Simulation summary

Formula & System & Functional & Remark & Quadrupole coupling C_Q of ¹⁷O [MHz] & Field-gradient asymmetry η \\
\hline
underdense amorphous InGaZnO$_4$ of density 5.53 g/cm³ & O atom (bonded to 3 In and 1 Zn; to 3 In without the defect; 3.64 Å from the defect) at interstitial H (charge +1; as a hydroxyl; nearest metals Zn at 2.6 Å, In at 2.7 Å, In at 2.8 Å, Ga at 3.2 Å and Ga at 3.2 Å) & r2SCAN meta-GGA & such values missed their lab check; a learned potential made the glass; includes a lasting rearrangement of the glass & 1.92 & 0.55 \\